r²SCAN+rVV10 predicts that B6Y (Pm-3m, no. 221) has a C33 of 486 GPa, a C44 of 39.2 GPa and a C66 of 39.2 GPa.
vdW-DF3-opt2 gives BaZnF4 (Cmc21) a C33 of 77.1 GPa, a C44 of 18.3 GPa and a C66 of 28.5 GPa.
revPBE+D3 gives Fe3Si (Fm-3m) a C33 of 311 GPa, a C44 of 172 GPa and a C66 of 172 GPa. Experimentally, Fe3Si (Fm-3m) has a C44 of 135 GPa (single crystal, 293 K, ultrasonic).
DFT-PBE predicts that rhombohedral B4C (R-3m) has a C33 of 522 GPa, a C44 of 144 GPa and a C66 of 192 GPa.